DFT results

At the HSE06 level, AgAuNiSb (P3m1, #156) shows an average volume per atom of 18.2 Å^3/atom.
According to r²SCAN, Zr₂MnNi₂ (Immm, #71) has an average volume per atom of 16.2 Å^3/atom.